Simulation summary

According to r2SCAN, Y8BSe3S4 [R-3m] has a heat of formation of -2.00 eV/atom.